DFT results

Q: What does RPBE//rev-vdW-DF2 give for Ru–CH3C(O)CHC(CH2)O bond cleavage in adsorbed Ru(CH3C(O)CHC(CH2)O) on Ru(10-15), with both fragments staying adsorbed (remark: this method puts whole depositions too far uphill)?
A: The ΔE_r (each adsorbed species calculated separately) is 0.41 eV.

Task: estimate the RPBE//rev-vdW-DF2 result for the elementary step HCOOH* → CHOH* + O* on Cl-covered Mo(110) with 8.9 preadsorbed Cl atoms per nm² (in-plane cell area 1.12 nm²) (remark: not checked against measurements; the layer rearranges into a higher form than its reference, and a lower one may exist).
Answer: ΔE_r (each adsorbed species calculated separately) 0.83 eV